Within r²SCAN, Nb5C2 (C2/c) is found to have an energy of formation of -0.4 eV per atom.

Within r²SCAN, cubic SrTiO3 (no spin) is found to have an energy of formation of -3.5 eV per atom. In the lab, SrTiO3 (perovskite, Pm-3m) shows a formation enthalpy of -397 kcal/mol (298 K).